{"formula": "B2 AuMg", "sg": "Pm-3m", "case": "+3.6% uniaxial strain along [001]", "xc": "SCAN", "remark": "doubtful", "strain-induced change in total energy [meV atom⁻¹]": 3.133}
{"formula": "Ba2Bi2O5", "sg": "P21/c, #14", "case": "+1.2% biaxial strain in the (001) plane", "xc": "r²SCAN", "harmonic mean of the directional hole effective masses [mₑ]": 1.519, "strain-induced change in total energy [meV atom⁻¹]": 1.660, "average in-plane stress (tensile positive) [GPa]": 1.350}